| Compound | System | Functional | Remark | NQCC C_Q for ¹⁷O [MHz] |
|---|---|---|---|---|
| low-density amorphous InGaZnO4 (4.75 g/cm³) | O atom (bonded to 3 In at 2.08 to 2.11 Å), undefected host, quenched structure no. 6 | LAK on r2SCAN geometries | such values missed their lab check; a learned potential made the glass | 4.04 |